DFT results

free-standing (011)-oriented film of polar orthorhombic HfO2 (Pmn21, 5 cation layers thick), indexed on a 3.4 × 5.1 × 3.8 Å cell, 1×2 cell, with 1 × (O²⁻ added on the positive face and O²⁻ taken off on the negative face) per 87 Å² cell | r²SCAN+rVV10 (remark: not checked against measurements; it may have no barrier to the lower form; only metastable; the k-mesh can miss a band edge) | bulk-based EA of the positively polarized surface: 3.01 eV | E_vac − E_CBM(bulk) at the negative polar face: 3.55 eV
a free-standing (010) film of 5 cation layers cut from antipolar orthorhombic (Pbca) ZrO2, indexed on a 10.1 × 5.3 × 5.1 Å cell, bare | one-shot HSE06 on r²SCAN+rVV10 orbitals and geometries (remark: not checked against measurements; the k-mesh can miss a band edge) | Eea relative to the bulk conduction-band edge (mean of both sides): 4.11 eV
a free-standing (011) film of 8 cation layers cut from monoclinic (P21/c) Hf0.5Zr0.5O2, Hf and Zr in alternate planes, with 3 × (O replaced by 2 F) on each face per 38 Å² cell | one-shot HSE06 on r²SCAN+rVV10 orbitals and geometries (remark: not checked against measurements; the k-mesh can miss a band edge) | bulk-based electron affinity of the surface with the higher vacuum level: 4.96 eV | electron affinity measured from the bulk EC to the lower of the two surface vacuum levels: 4.90 eV